Simulation summary

We ran rev-vdW-DF2 with HSE06 band edges on the boron interstitial (Bᵢ) in 2H-MoSe₂ [P6₃/mmc, no. 194] (with the pure elements as reservoirs) (remark: a lower state may be missing; not checked against measurements) and found that its formation energy with Fermi level in mid gap is 2.67 eV and its most stable charge with Fermi level in mid gap is 0.00 e.
When interstitial Na in rhombohedral YOF [R-3m] (with the pure elements as reservoirs) is calculated with r²SCAN with HSE06 band edges (remark: a lower state may be missing; not checked against measurements), the formation energy with Fermi level in mid gap is 0.19 eV and the most stable charge with Fermi level in mid gap is 1 e.
We ran r²SCAN+rVV10 with HSE06 band edges on a silver-for-cadmium substitution (AgCd) in wurtzite CdS [P6₃mc, no. 186] (with the pure elements as reservoirs) (remark: not checked against measurements) and found that its formation energy with Fermi level in mid gap is 2.10 eV and its most stable charge with Fermi level in mid gap is -1 e.
When interstitial Cu in 2H-WSe2 [P63/mmc] (with the pure elements as reservoirs) is calculated with r²SCAN+rVV10 with HSE06 band edges (remark: a lower state may be missing; not checked against measurements), the formation energy with Fermi level in mid gap is 1.49 eV and the most stable charge with Fermi level in mid gap is 1 e.
We ran HSE06 on a chromium-for-zinc substitution (CrZn) in ZnInGaO₄ [R3m, no. 160] (with the pure elements as reservoirs) (remark: a hybrid suits this metal reservoir poorly; not checked against measurements) and found that its formation energy with Fermi level in mid gap is -2.31 eV, its most stable charge with Fermi level in mid gap is 2 e, its formation energy with Fermi level at valence band top (charge +3) is -5.63 eV, its formation energy with Fermi level at valence band top (charge +2) is -5.35 eV and its formation energy with Fermi level at valence band top (charge +1) is -3.43 eV.
When a phosphorus-for-antimony substitution (PSb) in rhombohedral Sb₂Te₃ [R3̄m, no. 166] (with the pure elements as reservoirs) is calculated with rev-vdW-DF2 with HSE06 band edges (remark: an unsure finite-size correction; not checked against measurements), the formation energy with Fermi level in mid gap is 0.78 eV and the most stable charge with Fermi level in mid gap is 0.00 e.
We ran rev-vdW-DF2 with HSE06 band edges on Cu on Y's site in YAl3N4 [Cm] (an ordered alloy, with the pure elements as reservoirs) (remark: not checked against measurements) and found that its formation energy with Fermi level in mid gap is 4.12 eV and its most stable charge with Fermi level in mid gap is -1 e.
We ran rev-vdW-DF2 with HSE06 band edges on a germanium-for-magnesium substitution (GeMg) in rutile MgF₂ [P4₂/mnm, no. 136] (with the pure elements as reservoirs) (remark: not checked against measurements) and found that its formation energy with Fermi level in mid gap is 5.61 eV and its most stable charge with Fermi level in mid gap is 0.00 e.
When a nitrogen-for-tellurium substitution (NTe) in alpha-GeTe [R3m, no. 160] (with the pure elements as reservoirs) is calculated with rev-vdW-DF2 with HSE06 band edges (remark: not checked against measurements), the formation energy with Fermi level in mid gap is 1.28 eV and the most stable charge with Fermi level in mid gap is -1 e.
We ran rev-vdW-DF2 with HSE06 band edges on interstitial N in zinc-blende AlP [F-43m] (with the pure elements as reservoirs) (remark: a lower state may be missing; not checked against measurements) and found that its formation energy with Fermi level in mid gap is 1.67 eV and its most stable charge with Fermi level in mid gap is 0.00 e.
When an indium-for-titanium substitution (InTi) in anatase (TiO₂) (with the pure elements as reservoirs) is calculated with r²SCAN with HSE06 band edges (remark: not checked against measurements), the formation energy with Fermi level in mid gap is 6.34 eV and the most stable charge with Fermi level in mid gap is -1 e.
We ran HSE06 on an yttrium-for-indium substitution (YIn) in bixbyite In₂O₃ [Ia3̄, no. 206] (on the 24d site with 6 O neighbours at a mean 2.19 Å, with the pure elements as reservoirs) (remark: a hybrid suits this metal reservoir poorly; not checked against measurements) and found that its formation energy with Fermi level in mid gap is -5.00 eV, its most stable charge with Fermi level in mid gap is 0.00 e and its formation energy with Fermi level at valence band top (charge 0) is -5.00 eV.
When an iodine-for-carbon substitution (IC) in zincblende SiC (with the pure elements as reservoirs) is calculated with HSE06 (remark: not checked against measurements), the formation energy with Fermi level in mid gap is 7.61 eV, the most stable charge with Fermi level in mid gap is 3 e, the formation energy with Fermi level at valence band top (charge +3) is 4.27 eV, the formation energy with Fermi level at valence band top (charge +2) is 5.64 eV and the formation energy with Fermi level at valence band top (charge +1) is 7.37 eV.
We ran HSE06 on the titanium interstitial (Tiᵢ) in AlN (with the pure elements as reservoirs) (remark: a lower state may be missing; a hybrid suits this metal reservoir poorly; not checked against measurements) and found that its formation energy with Fermi level in mid gap is 5.36 eV, its most stable charge with Fermi level in mid gap is 2 e, its formation energy with Fermi level at valence band top (charge +4) is -3.24 eV, its formation energy with Fermi level at valence band top (charge +3) is -2.46 eV, its formation energy with Fermi level at valence band top (charge +2) is -0.23 eV and its formation energy with Fermi level at valence band top (charge +1) is 3.47 eV.
When the zinc interstitial (Znᵢ) in ordered Sc₀.₁₂₅Al₀.₈₇₅N [Cm, no. 8] (an ordered alloy, with the pure elements as reservoirs) is calculated with r²SCAN with HSE06 band edges (remark: a lower state may be missing; not checked against measurements), the formation energy with Fermi level in mid gap is 4.37 eV and the most stable charge with Fermi level in mid gap is 2 e.
When a potassium-for-germanium substitution (KGe) in ordered Ge₀.₂₅Si₀.₇₅ [P4̄m2, no. 115] (an ordered alloy, with the pure elements as reservoirs) is calculated with HSE06 (remark: not checked against measurements), the formation energy with Fermi level in mid gap is 4.96 eV, the most stable charge with Fermi level in mid gap is 0.00 e, the formation energy with Fermi level at valence band top (charge +1) is 4.56 eV, the formation energy with Fermi level at valence band top (charge 0) is 4.96 eV and the formation energy with Fermi level at valence band top (charge -1) is 5.53 eV.
When Y on Ti's site in tetragonal PbTiO3 [P4mm] (with the pure elements as reservoirs) is calculated with r²SCAN with HSE06 band edges (remark: not checked against measurements), the formation energy with Fermi level in mid gap is 0.31 eV and the most stable charge with Fermi level in mid gap is -1 e.
When S on O's site in monoclinic HfO2 [P21/c] (on the 4e site with 3 Hf + 1 O neighbours at a mean 2.19 Å, with the pure elements as reservoirs) is calculated with rev-vdW-DF2 with HSE06 band edges (remark: not checked against measurements), the formation energy with Fermi level in mid gap is 5.02 eV and the most stable charge with Fermi level in mid gap is 0.00 e.
When an aluminum-for-lead substitution (AlPb) in Pb₂ZrTiO₆ [R3m, no. 160] (on the 3a site with 9 O neighbours at a mean 2.77 Å, with the pure elements as reservoirs) is calculated with r²SCAN with HSE06 band edges (remark: not checked against measurements), the formation energy with Fermi level in mid gap is -2.28 eV and the most stable charge with Fermi level in mid gap is 1 e.
We ran rev-vdW-DF2 with HSE06 band edges on N on Se's site in γ-InSe [R3m] (on the 3a site with 3 In neighbours at a mean 2.65 Å, with the pure elements as reservoirs) (remark: not checked against measurements) and found that its formation energy with Fermi level in mid gap is 2.48 eV and its most stable charge with Fermi level in mid gap is -1 e.
When interstitial W in alpha-SnO [P4/nmm] (with the pure elements as reservoirs) is calculated with HSE06 (remark: an unsure finite-size correction; a lower state may be missing; a hybrid suits this metal reservoir poorly; not checked against measurements), the formation energy with Fermi level in mid gap is 4.35 eV, the most stable charge with Fermi level in mid gap is 1 e, the formation energy with Fermi level at valence band top (charge +1) is 4.18 eV and the formation energy with Fermi level at valence band top (charge 0) is 4.46 eV.
We ran r²SCAN with HSE06 band edges on an aluminum-for-lithium substitution (AlLi) in ferroelectric LiTaO₃ (with the pure elements as reservoirs) (remark: not checked against measurements) and found that its formation energy with Fermi level in mid gap is -2.85 eV and its most stable charge with Fermi level in mid gap is 2 e.
When vanadium (V, which isn't a vacancy) on Al's site in Al7BN8 [Cm] (an ordered alloy, on the 4b site with 4 N neighbours at a mean 1.90 Å, with the pure elements as reservoirs) is calculated with rev-vdW-DF2 with HSE06 band edges (remark: not checked against measurements), the formation energy with Fermi level in mid gap is 2.07 eV and the most stable charge with Fermi level in mid gap is 1 e.
When Pt on Si's site in zinc-blende GeSi [F-43m] (with the pure elements as reservoirs) is calculated with rev-vdW-DF2 with HSE06 band edges (remark: not checked against measurements), the formation energy with Fermi level in mid gap is 0.68 eV and the most stable charge with Fermi level in mid gap is 0.00 e.